Calculated properties

Compound & Symmetry & Case & Theory & Remark & Result \\
\hline
α-Al2O3 & R-3c & Fe on Al's site, net spin 3 μB at charge +2 and 2 μB at charge +1 & HISS & - & ΔQ (+2/+1) 0.91 amu^½ Å; maximum atomic displacement between charge states +2 and +1 0.08 Å \\
o-hafnium dioxide & Pca2$_{1}$ & Hf vacancy (V$_{Hf}$), net spin 0 μB at charge -2 and 1 μB at charge -3, in a metastable form at charge -3 & r2SCAN & one charge is never the lowest (negative U) & ΔQ (-2/-3) 5.75 amu^½ Å; maximum atomic displacement between charge states -2 and -3 1.02 Å \\
alpha-quartz silicon dioxide & - & Cd-for-Si substitution (Cd$_{Si}$), net spin 1 μB at charge -1 and 0 μB at charge -2 & HISS & - & ΔQ (-1/-2) 5.87 amu^½ Å; maximum atomic displacement between charge states -1 and -2 0.45 Å \\
zincblende SiGe & - & Mn-for-Si substitution (Mn$_{Si}$), an ordered alloy, net spin 2 μB at charge +1 and 3 μB at charge 0 & HISS & may be a broken-symmetry spin state & ΔQ (+1/0) 1.67 amu^½ Å; maximum atomic displacement between charge states +1 and 0 0.06 Å \\
beta-Si3N4 & P63/m & Rh on Si's site, net spin 1 μB at charge 0 and 2 μB at charge -1 & r2SCAN & - & ΔQ (0/-1) 1.54 amu^½ Å; maximum atomic displacement between charge states 0 and -1 0.16 Å \\
diamond cubic silicon & Fd$\bar{3}$m & substitutional Nb (Nb$_{Si}$), net spin 1 μB at charge 0 and 2 μB at charge -1 & r2SCAN & - & ΔQ (0/-1) 0.61 amu^½ Å; maximum atomic displacement between charge states 0 and -1 0.02 Å \\
IGZO & P2/m & S-for-O substitution (S$_{O}$), with its cations ordered, on the O site with 2 Ga + 2 Zn neighbours at a mean 2.03 Å, net spin 1 μB at charge +1 and 0 μB at charge 0, in a metastable form at charge 0 & HSE06 & one charge is never the lowest (negative U) & ΔQ (+1/0) 2.21 amu^½ Å; maximum atomic displacement between charge states +1 and 0 0.16 Å \\
beta-gallia & C2/m & C-for-O substitution (C$_{O}$), on the O site with 3 Ga neighbours at a mean 1.91 Å, net spin 0 μB at charge +2 and 1 μB at charge +1, in a metastable form at charge +1 & DD-r²SCAN & one charge is never the lowest (negative U) & ΔQ (+2/+1) 2.85 amu^½ Å; maximum atomic displacement between charge states +2 and +1 0.18 Å \\
4H-silicon carbide & P6$_{3}$mc & Be-for-Si substitution (Be$_{Si}$), on the hexagonal site of Si, net spin 2 μB at charge 0 and 1 μB at charge -1 & r2SCAN & the spin is unsure & ΔQ (0/-1) 0.63 amu^½ Å; maximum atomic displacement between charge states 0 and -1 0.14 Å \\
zincblende gallium(III) arsenide & - & Ir interstitial (Ir$_{i}$), net spin 1 μB at charge 0 and 0 μB at charge -1 & HSE06 & - & ΔQ (0/-1) 5.19 amu^½ Å; maximum atomic displacement between charge states 0 and -1 0.29 Å \\
monoclinic zirconium oxide & - & Re-for-Zr substitution (Re$_{Zr}$), net spin 1 μB at charge +2 and 2 μB at charge +1 & HISS & - & ΔQ (+2/+1) 1.90 amu^½ Å; maximum atomic displacement between charge states +2 and +1 0.11 Å \\
HfZrO4 & Pc & W on Hf's site, net spin 1 μB at charge -3 and 0 μB at charge -4 & DD-r²SCAN & - & ΔQ (-3/-4) 7.36 amu^½ Å; maximum atomic displacement between charge states -3 and -4 0.46 Å \\
diamond-cubic Ge & Fd-3m & interstitial H, net spin 1 μB at charge 0 and 0 μB at charge -1, in a metastable form at charge 0 & HSE06 & one charge is never the lowest (negative U) & ΔQ (0/-1) 2.34 amu^½ Å; maximum atomic displacement between charge states 0 and -1 0.17 Å \\
bixbyite indium sesquioxide & Ia$\bar{3}$ & In vacancy (V$_{In}$), on the In site with 6 O neighbours at a mean 2.19 Å, net spin 2 μB at charge +1 and 1 μB at charge 0 & HISS & the same atoms are lower as another defect & ΔQ (+1/0) 3.10 amu^½ Å; maximum atomic displacement between charge states +1 and 0 0.17 Å \\
wurtzite AlN & P63mc & vacancy of N, net spin 0 μB at charge +3 and 1 μB at charge +2 & HISS & - & ΔQ (+3/+2) 2.43 amu^½ Å; maximum atomic displacement between charge states +3 and +2 0.24 Å \\
MgO & Fm-3m & P on O's site, net spin 0 μB at charge +3 and 1 μB at charge +2 & HISS & it has rearranged away from the named sites; one charge is never the lowest (negative U) & ΔQ (+3/+2) 9.06 amu^½ Å; maximum atomic displacement between charge states +3 and +2 1.14 Å \\